Computed values

compound & symmetry & theory & result & lab value \\
\hline
Ba$_8$NiPdAu$_2$ & P2/m, no. 10 & r2SCAN & Drude plasma energy ħΩ_p 2.01 eV; rms Fermi velocity ⟨v_F²⟩^(1/2) 3.63 ×10⁵ m/s; resistivity–mean free path product (ρλ) 45.5 ×10⁻¹⁶ Ω m²; ħω_p,min 1.96 eV; maximum plasma frequency 2.08 eV; resistivity scaling figure of merit ρλ for the best axis 42.9 ×10⁻¹⁶ Ω m² & - \\
thallium monoiodide (TlI) & Fm$\bar{3}$m, no. 225 & r2SCAN+SOC & valence-band spin-splitting energy 0.00 meV; valence-band linear Rashba/Dresselhaus spin-splitting coefficient 0.00 eV Å; spin-splitting energy ΔE (CB) 0.00 meV; spin-splitting parameter α of the conduction band 0.00 eV Å & - \\
FrRb$_2$As & Cmcm, no. 63 & r2SCAN+rVV10 & average Bader volume of Fr 58.1 Å³; average Bader volume of Rb 35.6 Å³; average Bader volume of As 61.3 Å³ & - \\
Li3PaNp2Te6 & C2/m & r2SCAN+rVV10 & Li–Te nearest-neighbor distance 3.02 angstrom; Pa–Te nearest-neighbor distance 3.12 angstrom; Np–Te nearest-neighbor distance 3.15 angstrom & - \\
Y$_4$Rh$_7$Ga$_6$ & Im$\bar{3}$m, no. 229 & r2SCAN & calculated band-gap energy 0.00 eV & - \\
SrPaO2N & I4/mcm & r2SCAN shifted to the HSE06 gap & refractive index perpendicular to the c axis at 589 nm 2.09; n$_c$(589 nm) 2.43 & - \\
LiTl & Pm-3m & r2SCAN & Tl 6s orbital occupancy per atom 1.5; DOS-weighted average of E − E$_F$ over occupied Tl 6s states -6.48 eV; Tl 6p orbital occupancy per atom 2.2; DOS-weighted average of E − E$_F$ over occupied Tl 6p states -2.25 eV & - \\
Mg2Te3 & C2/c & r2SCAN+rVV10 & electron DOS effective mass 0.53 m_0; effective density of states at the conduction band edge at room temperature 9.8e+18 cm⁻³; energy separation between the two lowest conduction bands 0.01 eV; effective hole mass 0.77 m_0; DOS effective mass m*$_{DOS}$ (holes) 2.0 m_0; valence band effective density of states N$_v$ at room temperature 7e+19 cm⁻³ & - \\
CaPdAu$_4$ & F$\bar{4}$3m, no. 216 & r2SCAN & bulk elastic modulus 115 GPa & - \\
Cu$_2$NiSn$_3$S$_8$ & R$\bar{3}$m, no. 166 & r2SCAN & Cu–S nearest-neighbor distance 2.30 angstrom; Ni–S nearest-neighbor distance 2.46 angstrom; Sn–S nearest-neighbor distance 2.55 angstrom & - \\
titanium(II) oxide (TiO) & P1, no. 1 & r2SCAN+U & energy above the convex hull 49 meV atom⁻¹; ρ 4.80 g cm⁻³ & TiO (phase not stated): density 4.93 g/cm³ \\
Cs$_3$MoBr$_7$ & Cm, no. 8 & r2SCAN+U+rVV10 & energy above the convex hull 95 meV atom⁻¹; ρ 4.10 g cm⁻³ & - \\